Simulation summary

| Compound | System | Method | Remark | Φ (with adsorbate) [eV] |
|---|---|---|---|---|
| uncovered (110) face of tantalum | intact adsorbed aniline, coverage 0.81 per nm² | r2SCAN on r2SCAN+rVV10 geometries | - | 3.63 |
| uncovered (100) face of copper | reacted XeF2 (split into Xe (on Cu) and 2 × F (on Cu)), coverage 0.99 per nm² | r2SCAN on r2SCAN+rVV10 geometries | other products may be lower | 4.78 |
| O-covered Mo(110) (0.50 ML, threefold sites, 2×1) | reacted SiH2(NHtBu)2 (split into C8H21N2Si (on O) and H (on Mo)), coverage 0.55 per nm² | r2SCAN on r2SCAN+rVV10 geometries | other products may be lower | 4.15 |